amorphous oxide with a metal composition of In:Ga:Zn = 3:1:1, O atom (bonded to 3 In and 1 Zn; 3.37 Å from the defect) at an O vacancy (charge 0; the missing O was bonded to 3 In and 1 Zn; nearest metals In at 2.0 Å, In at 2.1 Å, Zn at 2.5 Å, In at 2.7 Å and Zn at 2.9 Å)
functional: LAK on r²SCAN geometries
remark: such values missed their lab check; a learned potential made the glass; it may ionize in a larger cell; the sign means little, as η is near 1
quadrupole coupling C_Q of ¹⁷O: 1.27 MHz

amorphous oxide with a metal composition of In:Ga:Zn = 2:1:3, O atom (bonded to 4 Zn at 1.90 to 2.10 Å), pristine structure from quench run 4
functional: LAK on r²SCAN geometries
remark: such values missed their lab check; a learned potential made the glass
quadrupole coupling C_Q of ¹⁷O: 3.95 MHz

amorphous Ga-Zn oxide (Ga:Zn = 1:5), O atom (bonded to 1 Ga and 3 Zn; 3.63 Å from the defect) at interstitial H (charge +1; as a hydroxyl; nearest metals Zn at 2.4 Å, Zn at 2.5 Å, Zn at 2.5 Å, Zn at 2.6 Å and Zn at 2.6 Å)
functional: HSE06 on r²SCAN geometries
remark: such values missed their lab check; a learned potential made the glass
quadrupole coupling C_Q of ¹⁷O: -2.65 MHz

amorphous InZnO_x (In/Zn = 1/2), O atom (bonded to 1 In and 3 Zn at 1.97 to 2.10 Å), pristine structure from quench run 5
functional: LAK on r²SCAN geometries
remark: such values missed their lab check; a learned potential made the glass
quadrupole coupling C_Q of ¹⁷O: -1.43 MHz

amorphous InGaO_x (In/Ga = 2/1), O atom (bonded to 3 Ga at 1.89 to 2.01 Å), pristine structure from quench run 8
functional: LAK on r²SCAN geometries
remark: such values missed their lab check; a learned potential made the glass
quadrupole coupling C_Q of ¹⁷O: 5.13 MHz

amorphous Ga-Zn oxide (Ga:Zn = 2:1), O atom (bonded to 2 Ga and 1 Zn; to 3 Ga without the defect; 3.07 Å from the defect) at interstitial H (charge +1; as a hydroxyl; nearest metals Ga at 2.2 Å, Ga at 2.4 Å, Ga at 2.6 Å, Ga at 3.1 Å and Zn at 3.3 Å)
functional: LAK on r²SCAN geometries
remark: such values missed their lab check; a learned potential made the glass
quadrupole coupling C_Q of ¹⁷O: -4.40 MHz

amorphous InGaO_x (In/Ga = 1/2), O atom (bonded to 1 In and 2 Ga; 2.60 Å from the defect) at an O vacancy holding one H (charge -1; as H on metal; the missing O was bonded to 3 Ga; nearest metals Ga at 2.0 Å, Ga at 2.0 Å, Ga at 2.6 Å, In at 3.2 Å and Ga at 3.3 Å)
functional: LAK on r²SCAN geometries
remark: such values missed their lab check; a learned potential made the glass; metals trap two of the electrons, and in HSE06 such forms are almost never as stable as charge +1
quadrupole coupling C_Q of ¹⁷O: 4.73 MHz

amorphous InGaO_x (In/Ga = 1/5), O atom (neighbours Ga at 1.80 Å (which has 4 O), Ga at 1.84 Å (3 O); 3.26 Å from the defect) at an O vacancy holding one H (charge -1; as H on metal; the missing O was bonded to 1 In and 2 Ga; nearest metals Ga at 1.8 Å, In at 2.1 Å, Ga at 2.1 Å, Ga at 3.4 Å and Ga at 3.6 Å)
functional: HSE06 on r²SCAN geometries
remark: such values missed their lab check; a learned potential made the glass; metals trap two of the electrons, and in HSE06 such forms are almost never as stable as charge +1
quadrupole coupling C_Q of ¹⁷O: 4.50 MHz
field-gradient asymmetry η: 0.72

amorphous Ga-Zn oxide (Ga:Zn = 1:2), O atom (bonded to 1 Ga and 3 Zn; 3.95 Å from the defect) at interstitial H (charge -1; as a hydroxyl; nearest metals Ga at 2.4 Å, Zn at 2.4 Å, Zn at 2.5 Å, Zn at 2.6 Å and Zn at 2.7 Å)
functional: LAK on r²SCAN geometries
remark: such values missed their lab check; a learned potential made the glass; metals trap two of the electrons, and in HSE06 such forms are almost never as stable as charge +1
quadrupole coupling C_Q of ¹⁷O: 2.09 MHz

amorphous InZnO_x (In/Zn = 2/1), O atom (neighbours In at 2.09 Å (which has 6 O), In at 2.19 Å (6 O), In at 2.25 Å (5 O); 2.56 Å from the defect) at interstitial H (charge -1; as H on metal; nearest metals In at 1.8 Å, In at 1.9 Å, Zn at 2.6 Å, In at 3.2 Å and Zn at 3.5 Å)
functional: HSE06 on r²SCAN geometries
remark: such values missed their lab check; a learned potential made the glass; usually not the lowest form at this charge
quadrupole coupling C_Q of ¹⁷O: 4.07 MHz
field-gradient asymmetry η: 0.36

amorphous In-Ga-Zn oxide (In:Ga:Zn = 3:2:1), O atom (bonded to 1 In and 2 Ga; 3.44 Å from the defect) at an O vacancy with two H 2.1 and 4.1 Å away (charge +2; as one H on metal and a hydroxyl; the missing O was bonded to 1 In and 2 Ga; the metals nearest to the vacant site are Ga at 2.4 Å, In at 2.5 Å, Ga at 2.6 Å, In at 3.2 Å and In at 3.3 Å)
functional: LAK on r²SCAN geometries
remark: such values missed their lab check; a learned potential made the glass
quadrupole coupling C_Q of ¹⁷O: 3.92 MHz

amorphous InZnO_x (In/Zn = 1/3), O atom (bonded to 4 Zn; 3.03 Å from the defect) at an O vacancy holding one H (charge +1; as H on metal; the missing O was bonded to 1 In and 3 Zn; nearest metals Zn at 2.0 Å, Zn at 2.1 Å, In at 2.4 Å, Zn at 2.8 Å and Zn at 3.4 Å)
functional: DFT (r2SCAN)
remark: such values missed their lab check; a learned potential made the glass
quadrupole coupling C_Q of ¹⁷O: -1.51 MHz
field-gradient asymmetry η: 0.33

amorphous oxide with a metal composition of In:Ga:Zn = 2:3:1, O atom (bonded to 1 In and 2 Ga; 3.83 Å from the defect) at an O vacancy holding one H (charge +1; as H on metal; the missing O was bonded to 2 In and 2 Ga; nearest metals Ga at 1.9 Å, Ga at 2.2 Å, In at 2.4 Å, In at 2.4 Å and Zn at 3.5 Å)
functional: HSE06 on r²SCAN geometries
remark: such values missed their lab check; a learned potential made the glass
quadrupole coupling C_Q of ¹⁷O: 6.11 MHz

amorphous GaZnO_x (Ga/Zn = 1/1), O atom (bonded to 2 Ga and 1 Zn; to 2 Ga and 2 Zn without the defect; 2.72 Å from the defect) at an O vacancy (charge 0; the missing O was bonded to 4 Zn; nearest metals Zn at 1.8 Å, Zn at 1.8 Å, Zn at 1.9 Å, Zn at 3.0 Å and Ga at 3.3 Å)
functional: DFT (r2SCAN)
remark: such values missed their lab check; a learned potential made the glass
quadrupole coupling C_Q of ¹⁷O: -3.41 MHz
field-gradient asymmetry η: 0.67

amorphous In-Ga oxide (In:Ga = 1:1), O atom (neighbours In at 2.04 Å (which has 6 O), In at 2.08 Å (7 O), In at 2.10 Å (3 O); 2.97 Å from the defect) at an O vacancy with one H 2.5 Å away (charge -1; as H on metal; the missing O was bonded to 3 In; the metals nearest to the vacant site are In at 1.6 Å, In at 1.9 Å, In at 2.2 Å, Ga at 3.2 Å and In at 3.5 Å)
functional: LAK on r²SCAN geometries
remark: such values missed their lab check; a learned potential made the glass; metals trap two of the electrons, and in HSE06 such forms are almost never as stable as charge +1
quadrupole coupling C_Q of ¹⁷O: 3.80 MHz
field-gradient asymmetry η: 0.36

amorphous InZnO_x (In/Zn = 1/5), O atom (bonded to 1 In and 3 Zn; 2.94 Å from the defect) at an O vacancy holding one H (charge +1; as H on metal; the missing O was bonded to 4 Zn; nearest metals Zn at 1.9 Å, Zn at 2.0 Å, Zn at 2.1 Å, Zn at 3.1 Å and Zn at 3.1 Å)
functional: DFT (r2SCAN)
remark: such values missed their lab check; a learned potential made the glass
quadrupole coupling C_Q of ¹⁷O: -1.44 MHz
field-gradient asymmetry η: 0.64

amorphous In-Ga oxide (In:Ga = 3:1), O atom (bonded to 3 In and 1 Ga; 3.16 Å from the defect) at interstitial H (charge +1; as a hydroxyl; nearest metals Ga at 2.5 Å, In at 2.5 Å, Ga at 2.7 Å, In at 2.7 Å and Ga at 3.0 Å)
functional: DFT (r2SCAN)
remark: such values missed their lab check; a learned potential made the glass; includes a lasting rearrangement of the glass
quadrupole coupling C_Q of ¹⁷O: -1.82 MHz
field-gradient asymmetry η: 0.74

amorphous oxide with a metal composition of In:Ga:Zn = 5:1:6, O atom (bonded to 4 In; 3.28 Å from the defect) at an O vacancy (charge 0; the missing O was bonded to 1 In and 3 Zn; nearest metals In at 1.8 Å, Zn at 1.9 Å, Zn at 2.1 Å, Zn at 2.7 Å and Zn at 3.7 Å)
functional: DFT (r2SCAN)
remark: such values missed their lab check; a learned potential made the glass
quadrupole coupling C_Q of ¹⁷O: 2.84 MHz
field-gradient asymmetry η: 0.52

amorphous oxide with a metal composition of In:Ga:Zn = 3:1:2, O atom (bonded to 4 In; 3.11 Å from the defect) at an O vacancy with one H 2.8 Å away (charge -1; as H on metal; the missing O was bonded to 2 In, 1 Ga and 1 Zn; the metals nearest to the vacant site are In at 1.5 Å, In at 2.1 Å, Zn at 2.2 Å, Ga at 2.2 Å and Ga at 3.4 Å)
functional: DFT (r2SCAN)
remark: such values missed their lab check; a learned potential made the glass; metals trap two of the electrons, and in HSE06 such forms are almost never as stable as charge +1
quadrupole coupling C_Q of ¹⁷O: 1.86 MHz
field-gradient asymmetry η: 0.87

amorphous GaZnO_x (Ga/Zn = 5/1), O atom (bonded to 3 Ga; 3.37 Å from the defect) at an O vacancy (charge 0; the missing O was bonded to 3 Ga; nearest metals Ga at 1.4 Å, Ga at 1.6 Å, Ga at 2.6 Å, Ga at 3.3 Å and Ga at 3.3 Å)
functional: HSE06 on r²SCAN geometries
remark: such values missed their lab check; a learned potential made the glass; includes a lasting rearrangement of the glass
quadrupole coupling C_Q of ¹⁷O: 6.75 MHz

amorphous Ga2O3, O atom (bonded to 3 Ga; 2.32 Å from the defect) at an O vacancy (charge +2; the missing O was bonded to 4 Ga; nearest metals Ga at 2.0 Å, Ga at 2.1 Å, Ga at 2.5 Å, Ga at 2.7 Å and Ga at 3.1 Å)
functional: LAK on r²SCAN geometries
remark: such values missed their lab check; a learned potential made the glass
quadrupole coupling C_Q of ¹⁷O: 3.52 MHz

amorphous oxide with a metal composition of In:Ga:Zn = 1:4:1, O atom (bonded to 2 Ga and 1 Zn; 3.91 Å from the defect) at interstitial H (charge +1; as a hydroxyl; nearest metals Ga at 2.4 Å, Ga at 2.4 Å, Ga at 2.7 Å, In at 3.1 Å and Ga at 3.1 Å)
functional: DFT (r2SCAN)
remark: such values missed their lab check; a learned potential made the glass
quadrupole coupling C_Q of ¹⁷O: -4.85 MHz
field-gradient asymmetry η: 0.68

amorphous In-Ga-Zn oxide (In:Ga:Zn = 1:1:2), O atom (bonded to 2 In, 1 Ga and 1 Zn; 2.71 Å from the defect) at an O vacancy with one H 3.4 Å away (charge -1; as H on metal; the missing O was bonded to 1 Ga and 3 Zn; the metals nearest to the vacant site are Zn at 1.5 Å, Ga at 1.6 Å, Zn at 2.8 Å, Zn at 3.3 Å and Zn at 3.4 Å)
functional: LAK on r²SCAN geometries
remark: such values missed their lab check; a learned potential made the glass; metals trap two of the electrons, and in HSE06 such forms are almost never as stable as charge +1; the sign means little, as η is near 1
quadrupole coupling C_Q of ¹⁷O: -2.81 MHz

amorphous oxide with a metal composition of In:Ga:Zn = 1:2:1, O atom (bonded to 1 In and 2 Ga at 1.86 to 2.21 Å), pristine structure from quench run 6
functional: r²SCAN with semicore states
remark: such values missed their lab check; a learned potential made the glass
quadrupole coupling C_Q of ¹⁷O: 4.48 MHz

InGaZnO4 quenched into the amorphous state at 3 K ps⁻¹, O atom (bonded to 1 In and 2 Ga; 2.58 Å from the defect) at an O vacancy with one H 2.9 Å away (charge -1; as H on metal; the missing O was bonded to 3 In; the metals nearest to the vacant site are In at 1.9 Å, In at 1.9 Å, In at 2.0 Å, Zn at 2.9 Å and Ga at 3.5 Å)
functional: DFT (r2SCAN)
remark: such values missed their lab check; a learned potential made the glass; metals trap two of the electrons, and in HSE06 such forms are almost never as stable as charge +1; includes a lasting rearrangement of the glass
quadrupole coupling C_Q of ¹⁷O: 6.12 MHz
field-gradient asymmetry η: 0.51

amorphous oxide with a metal composition of In:Ga:Zn = 4:1:1, O atom (bonded to 3 In; 3.10 Å from the defect) at interstitial H (charge +1; as a hydroxyl; nearest metals Ga at 2.6 Å, In at 2.6 Å, In at 2.8 Å, In at 3.0 Å and In at 3.3 Å)
functional: LAK on r²SCAN geometries
remark: such values missed their lab check; a learned potential made the glass; the structure isn't a minimum in HSE06; includes a lasting rearrangement of the glass
quadrupole coupling C_Q of ¹⁷O: 3.86 MHz

amorphous oxide with a metal composition of In:Ga:Zn = 5:1:3, O atom (bonded to 2 In and 2 Zn; 3.40 Å from the defect) at interstitial H (charge -1; as a hydroxyl; nearest metals Zn at 2.3 Å, Zn at 2.4 Å, In at 2.5 Å, Zn at 2.7 Å and Ga at 2.8 Å)
functional: LAK on r²SCAN geometries
remark: such values missed their lab check; a learned potential made the glass; the structure isn't a minimum in HSE06; it may ionize in a larger cell; metals trap two of the electrons, and in HSE06 such forms are almost never as stable as charge +1; includes a lasting rearrangement of the glass
quadrupole coupling C_Q of ¹⁷O: 2.39 MHz

amorphous In-Ga-Zn oxide (In:Ga:Zn = 2:1:2), O atom (bonded to 3 In and 1 Zn; 2.77 Å from the defect) at an O vacancy (charge +2; the missing O was bonded to 2 In and 1 Zn; nearest metals In at 2.2 Å, In at 2.3 Å, Zn at 2.5 Å, Zn at 2.9 Å and Ga at 3.5 Å)
functional: LAK on r²SCAN geometries
remark: such values missed their lab check; a learned potential made the glass
quadrupole coupling C_Q of ¹⁷O: -2.56 MHz

amorphous InZnO_x (In/Zn = 5/1), O atom (bonded to 2 In and 2 Zn; 2.61 Å from the defect) at an O vacancy (charge +2; the missing O was bonded to 2 In and 1 Zn; nearest metals Zn at 2.3 Å, In at 2.3 Å, In at 2.5 Å, Zn at 3.0 Å and Zn at 3.1 Å)
functional: DFT (r2SCAN)
remark: such values missed their lab check; a learned potential made the glass
quadrupole coupling C_Q of ¹⁷O: 1.45 MHz
field-gradient asymmetry η: 0.44

amorphous oxide with a metal composition of In:Ga:Zn = 1:3:2, O atom (bonded to 1 In and 2 Zn at 1.89 to 2.04 Å), pristine structure from quench run 8
functional: r²SCAN with semicore states
remark: such values missed their lab check; a learned potential made the glass
quadrupole coupling C_Q of ¹⁷O: 5.56 MHz